HSE06 predicts that pyrochlore Gd<sub>2</sub>Mn<sub>2</sub>O<sub>7</sub> has a maximum absolute site-projected moment within Gd spheres of 6.82 μ_B and a maximum absolute site-projected moment within Mn spheres of 2.74 μ_B.

HSE06 predicts that BaCuFeAmO<sub>5</sub> [P4mm, #99] has a maximum absolute site-projected moment within Am spheres of 5.50 μ_B, a maximum absolute site-projected moment within Fe spheres of 3.75 μ_B, a maximum absolute site-projected moment within Cu spheres of 0.68 μ_B and a maximum absolute site-projected moment within O spheres of 0.23 μ_B.

HSE06 predicts that CsFeInF<sub>6</sub> (cesium iron indium fluoride) [C2, #5] has a maximum absolute site-projected moment within Fe spheres of 3.51 μ_B.

HSE06 gives Sr2PdRhO6 [C2/m] a maximum absolute site-projected moment within Rh spheres of 0.58 μ_B.

HSE06 predicts that Lu<sub>2</sub>Cu(SO<sub>4</sub>)<sub>2</sub>(TeO<sub>3</sub>)<sub>2</sub> [P-1, #2] has a maximum absolute site-projected moment within Cu spheres of 0.76 μ_B.

HSE06 predicts that Ba<sub>3</sub>Y<sub>2</sub>TcO<sub>9</sub> (barium yttrium technetium oxide) [P-3m1, #164] has a maximum absolute site-projected moment within Tc spheres of 0.54 μ_B.

HSE06 gives CeTiO<sub>3</sub>Cl [C2/m, #12] a maximum absolute site-projected moment within Ce spheres of 0.92 μ_B.

HSE06 gives RbLuNiO<sub>3</sub> (rubidium lutetium nickel oxide) [Cmcm, #63] a maximum absolute site-projected moment within Ni spheres of 1.58 μ_B.